DFT results

crystal	symmetry	case	method	remark	minimum principal component of the elastic dipole tensor, charge state +2, Fermi level at the valence band maximum (positive for expansion) [eV]	median eigenvalue of Pij for q = +2 and EF = Ev (positive = lattice expansion) [eV]	P_max(q = +2, EF = E_VBM), largest eigenvalue of the elastic dipole tensor (positive = expansion) [eV]
β-Ga2O3	C2/m	interstitial H next to interstitial H, in its lowest form at each charge	DFT-HSE06	the pair may not be bound; not checked against measurements	5.6	6.2	9.2